Q: What does optB86b-vdW give for ordered Hf0.5Ti0.5Se2 (space group P2/m, No. 10)?
A: The density ρ is 6.47 g/cm3, the energy relative to the most stable decomposition products is 16 meV/atom and the N(E_F) is 0.18 per eV per atom.

Q: What does r2SCAN+rVV10 give for the (11-1) surface of Sb4(BO4)(PO4)3 (space group Cm)?
A: The surface formation energy is 0.28 J m-2.